Calculated properties

Q: What does GGA-PBEsol give for tetragonal ScRhNi2 [P4/mmm] (constrained to the ScRhPt2 lattice)?
A: The calculated VBM–CBM gap is 0.00 eV.

Q: What does HSE06+D3 give for rhombohedral H6O2ICl [R3m] (-3% (0001) biaxial strain)?
A: The calculated VBM–CBM gap is 5.55 eV.

Q: What does LDA give for tetragonal CoSn2 (cobalt distannide) [I4/mcm] (+1.5% [110] uniaxial strain)?
A: The calculated VBM–CBM gap is 0.00 eV.

Task: estimate the GGA-PBEsol result for orthorhombic YSn [Cmcm].
Answer: calculated VBM–CBM gap 0.00 eV